DFT results

- amorphous HfO2 with 6.7 OH groups/nm², Hf atom (in C8H25HfN4; bonded to 4 N, and to 2 O of the surface) of reacted Hf(NMe2)4 (turned into C8H25HfN4 (with H from the slab, on Hf and O)), coverage 0.84 per nm²: r2SCAN ΔSCF on r2SCAN+rVV10 geometries (remark: not checked against measurements; one small patch, and a learned potential made the glass; other products may be lower; less sure for a transition metal in a compound) Hf 4f7/2 CLS (reference: Hf bonded to 4 N in gas-phase TDMAHf) 0.38 eV, initial-state part of the Hf 4f7/2 shift (relative to Hf bonded to 4 N in gaseous Hf(NMe2)4) 1.21 eV, final-state (screening) part of the Hf 4f7/2 shift (relative to Hf bonded to 4 N in gaseous Hf(NMe2)4) -0.83 eV